Simulation summary

compound; system; theory; remark; result
gas-phase proton-transfer reaction SiH₂I₂ + (CH₃)₃CNH₂ → SiH₂INHC(CH₃)₃ + HI; -; r²SCAN-D4//ωB97X-D3(BJ); "the same calculation in ωB97M-V missed its lab check on activation energies; the saddle lies below the separated products"; Δ‡H at 298 K (singlet PES, referenced to separated reactants) -13.8 kJ mol⁻¹
rock salt MgO; Li–Sc defect pair (LiMg–ScMg), in its lowest form at each charge; DD-r²SCAN; "the supercell may bias an open shell's anisotropy; not checked against measurements"; "lowest eigenvalue of the elastic dipole tensor in charge state +1, with the Fermi level at the VBM (positive for lattice expansion) 5.0 eV; P2 (principal elastic dipole components ordered P1 ≤ P2 ≤ P3, positive = expansive), q = +1, EF = E_VBM 5.8 eV; elastic dipole tensor, max. principal value (q = +1, EF at VBM, > 0 for expansion) 6.9 eV"